Computed values

SnWS2Se2 (P2/m) by PBEsol => DOS within ~0.2 eV of E_F 0.398 states/eV per atom
monoclinic zirconium tungsten silicide ZrWSi₄ (C2/m) by LDA => DOS within ~0.2 eV of E_F 0.300 states/eV per atom
cubic AgCuNiSn intermetallic (F-43m) by WC => DOS within ~0.2 eV of E_F 0.421 states/eV per atom, average electron speed at the Fermi level 7.921 10⁵ m/s
orthorhombic titanium palladium aluminum iodide TiPd₄AlI₂ (Imm2), +2.4% biaxial strain in the (001) plane, other dimensions held by PBE+D3(BJ) => DOS within ~0.2 eV of E_F 0.678 states/eV per atom, strain energy per atom 8.174 meV/atom, mean in-plane normal stress in the tension-positive convention 2.653 GPa
tetragonal zirconium molybdenum carbide ZrMoC₂ (P4/mmm), +2.25% uniaxial strain along [001] by LDA => DOS within ~0.2 eV of E_F 0.432 states/eV per atom, average electron speed at the Fermi level 6.141 10⁵ m/s
θ-Al₂Cu (I4/mcm) by PBE+D3(BJ) => DOS within ~0.2 eV of E_F 0.333 states/eV per atom
hexagonal zirconium ruthenium silicide ZrRuSi (P-62m), +4.5% shear strain between [1-100] and [11-20] by SCAN => DOS within ~0.2 eV of E_F 0.407 states/eV per atom
orthorhombic ruthenium platinum oxide RuPtO₄ (Cmmm), +1.5% uniaxial strain along [010], other dimensions held by PBE => DOS within ~0.2 eV of E_F 0.624 states/eV per atom
cubic AgAuCl₆CsK (F-43m) by r2SCAN+rVV10 => DOS within ~0.2 eV of E_F 0.218 states/eV per atom
trigonal AsGa₃NP (P3m1) by LDA => DOS within ~0.2 eV of E_F 0.092 states/eV per atom
rhombohedral Mo₂RhNiAl₄ intermetallic (R-3m), at 12 GPa by WC => DOS within ~0.2 eV of E_F 1.041 states/eV per atom
orthorhombic GeNiPdSi (Pmn2₁) by PBE => DOS within ~0.2 eV of E_F 0.276 states/eV per atom
SiSn (P3m1) by WC => DOS within ~0.2 eV of E_F 0.178 states/eV per atom
tetragonal LaSnPd₂ intermetallic (P4/mmm) by PBE => DOS within ~0.2 eV of E_F 0.535 states/eV per atom, VRH shear modulus G 17.57 GPa, Hill-averaged Young's modulus 49.32 GPa, elastic modulus C11 127.0 GPa, elastic modulus C12 75.82 GPa, elastic modulus C13 68.14 GPa
monoclinic iridium platinum palladium silicide IrPt₂PdSi₄ (Pm) by LDA => DOS within ~0.2 eV of E_F 0.247 states/eV per atom
Si2CGe (Cm), +2% biaxial strain in the (010) plane by PBEsol (remark: doubtful: the k-mesh, or the interpolation on it, may be too coarse) => DOS within ~0.2 eV of E_F 0.167 states/eV per atom
rhombohedral silver aluminum telluride AgAlTe₂ (R-3m) by LDA+SOC => DOS within ~0.2 eV of E_F 0.403 states/eV per atom, average electron speed at the Fermi level 4.655 10⁵ m/s
rhombohedral vanadium iridium nickel silicide V₂IrNiSi₂ (R3m), on the lattice of V2CoNiSi2 by PBEsol => DOS within ~0.2 eV of E_F 0.830 states/eV per atom, spin polarization P close to the Fermi level 58.68 %, maximum spin magnetic moment on a single atom 0.536 Bohr magnetons
NbSnS4 (P-6m2) by r2SCAN+rVV10 => DOS within ~0.2 eV of E_F 0.533 states/eV per atom
Ti3Co3Ge2Si (P-62m) by LDA (remark: doubtful: the average over energy may be far from the value at the Fermi level itself, and can even change the other way) => DOS within ~0.2 eV of E_F 0.915 states/eV per atom
trigonal lead molybdenum selenide PbMoSe₄ (P3m1), on the lattice of SnMoSe4 by LDA => DOS within ~0.2 eV of E_F 0.736 states/eV per atom
tetragonal AsRbSe₂Sr₃ (P4/mmm), -3% biaxial strain in the (001) plane by AM05 => DOS within ~0.2 eV of E_F 0.231 states/eV per atom, strain energy per atom 16.09 meV/atom, mean in-plane normal stress in the tension-positive convention -2.505 GPa
cubic CTi by optB88-vdW => DOS within ~0.2 eV of E_F 0.148 states/eV per atom, VRH shear modulus G 181.4 GPa, Hill-averaged Young's modulus 439.6 GPa, elastic modulus C11 518.3 GPa, elastic modulus C12 122.1 GPa, elastic modulus C44 171.1 GPa [measured: shear modulus 186 GPa (single crystal, 298 K, carbon-deficient, C/Ti 0.91), Young's modulus 450 GPa (fcc), C11 500 GPa (NaCl structure), C12 110 GPa (single crystal), C44 178 GPa (single crystal, 298 K)]
tetragonal LiAg₃ intermetallic (I4/mmm), +1.5% biaxial strain in the (001) plane by revPBE+D3(BJ) => DOS within ~0.2 eV of E_F 0.290 states/eV per atom, average electron speed at the Fermi level 10.86 10⁵ m/s